Formula  Symmetry  Case  Method  Result  lab value
cubic CuCo  Pm-3m, cubic  -  PBEsol  density of electronic states g(E) within roughly 0.2 eV on either side of the Fermi level 0.848 states/eV per atom; average vF 3.171 10⁵ m/s; DOS spin polarization near EF -71.95 %; C11 195.1 GPa; C12 197.7 GPa; C44 167.9 GPa  -
GeSi5C6  P31m  +1% biaxial strain in the (10-10) plane  LAK  electron effective mass m* 0.38 m_e  -
hexagonal BN  -  +3% biaxial strain in the (0001) plane  rev-vdW-DF2  a-axis length 2.585 Å; c-axis length 6.578 Å; ρ 2.165 g/cm^3; average nearest-neighbor distance 1.493 Å; shortest B–neighbor distance in the first coordination shell 1.493 Å; maximum first-shell bond length around boron 1.493 Å  unstrained BN (hexagonal (h-BN), P63/mmc): a = 2.504, c = 6.661 Å, density 2.18 g/cm³
trigonal InCuAuAg  P3m1, trigonal  -  PET-MAD-S 1.6 (machine-learned potential)  E_form 0.09 eV per atom  -